First-principles data

Q: What does r2SCAN meta-GGA give for MoPt3Cu2 [P4/mmm]?
A: The D(E) averaged from about 0.2 eV below to about 0.2 eV above EF is 0.580 states/eV per atom.

Q: What does DFT (PBEsol) give for the (010) surface plane of Gd2B3C2 [Cmmm] (13.6 Å film)?
A: The D(E) averaged from about 0.2 eV below to about 0.2 eV above EF is 0.389 states/eV per atom, the spin polarization around the Fermi energy is -16.93 % and the largest on-site spin moment is 6.939 Bohr magnetons.